DFT results

[r²SCAN] orthorhombic Ag7Ca3Ge4 in Imm2: avg. Bader vol. (Ca) = 14.2 Å³, avg. Bader vol. (Ag) = 21.4 Å³, avg. Bader vol. (Ge) = 22.7 Å³
[r²SCAN] cubic AlMnRu2 in Fm-3m: avg. Bader vol. (Ru) = 18.8 Å³, avg. Bader vol. (Mn) = 9.8 Å³, avg. Bader vol. (Al) = 5.2 Å³
[r²SCAN] HgZn2TeO6 in C2/c: avg. Bader vol. (Hg) = 21.7 Å³, avg. Bader vol. (Zn) = 11.7 Å³, avg. Bader vol. (Te) = 8.6 Å³, avg. Bader vol. (O) = 14.4 Å³
[r²SCAN] tetragonal Ag6P2Sr in P4/mmm: avg. Bader vol. (Sr) = 17.8 Å³, avg. Bader vol. (Ag) = 18.1 Å³, avg. Bader vol. (P) = 21.1 Å³
[r²SCAN] tetragonal Au2CeSi2 in I4/mmm: avg. Bader vol. (Ce) = 20.4 Å³, avg. Bader vol. (Au) = 21.8 Å³, avg. Bader vol. (Si) = 15.8 Å³
[r²SCAN] monoclinic Ag2BaF8Hf in P2/m: avg. Bader vol. (Ag) = 20.7 Å³, avg. Bader vol. (Ba) = 24.5 Å³, avg. Bader vol. (Hf) = 9.8 Å³, avg. Bader vol. (F) = 14.7 Å³
[r²SCAN] orthorhombic Al10HfRu2 in Cmcm: avg. Bader vol. (Hf) = 16.7 Å³, avg. Bader vol. (Ru) = 38.4 Å³, avg. Bader vol. (Al) = 10.8 Å³
[r2SCAN+rVV10] monoclinic C14H20N2S2 in P21/c: avg. Bader vol. (C) = 9.1 Å³, avg. Bader vol. (H) = 6.7 Å³, avg. Bader vol. (N) = 15.0 Å³, avg. Bader vol. (S) = 25.5 Å³